Computed values

Compound	Case	Method	Remark	Thermodynamic charge-state transition energy (+2/0) measured from the valence band top of amorphous Al2O3 [eV]
O vacancy with 2 added H atoms near the amorphous Al2O3/amorphous SiO2 interface	depth in a-Al2O3 = 2.6 Å, relative to interface 1	TASK	one site in one model; the passivant doesn't stay bonded at the defect; includes a wider rearrangement of the stack; the same calculation in HSE06 missed its lab check	2.71